DFT results

With r²SCAN+rVV10, we obtain for rearranged bare-surface C54-TiSi2(001) with 11.5 O atoms per nm² adsorbed (1.57 nm² cell) (remark: a rebuilt layer, which a real surface needn't reach; from a provisional projection; r2SCAN+rVV10's magnetism here may be an artefact) a mean ICOHP of the intact back bonds to Si, Ti before the modification (surface Si bonded to 1 O of the added atoms) of -2.51 eV and a mean ICOHP of the intact back bonds to Si, Ti after the modification (surface Si bonded to 1 O of the added atoms) of -2.38 eV.